First-principles data

Calculations on tetragonal CsRu2Ir2Ga2As2 (P-4m2) with r2SCAN meta-GGA yield a volume per atom of 19.6 Å³ per atom. Calculations on tetragonal Cu3PO4 (I-42m) with r2SCAN meta-GGA yield a calculated density of 5.32 g/cm³, a cohesion energy of 4.49 eV per atom and a Fermi-level density of states of 0.096 per eV per atom. Calculations on trigonal SrB2O3F2 (P31m) with r2SCAN meta-GGA yield an elastic shear modulus of 70 GPa and a modulus of elasticity of 169 GPa. Calculations on the (0001) surface of AgTaO3 (R-3) (slab: large) with the study of adsorption in HSE06+D4 (starting from r2SCAN's structures) yield a CO adsorption energy (HSE06+D4) of -0.69 eV.